| Formula | Space group | Case | Functional | Remark | Result |
|---|---|---|---|---|---|
| (11-20)-oriented Ni2AgAl3 surface | P3m1 | 4.2 Å film | PBEsol | doubtful | electronic density of states near the Fermi level (within about 0.2 eV) 0.864 states/eV per atom |
| Ba4Mg5La | P4/mmm | - | PBEsol | - | ΔHf -0.06 eV atom⁻¹ |